First-principles data

With GGA-PBEsol, we obtain for Mg2SrWO6 (C2/m) a K$_{0}$ of 126 GPa.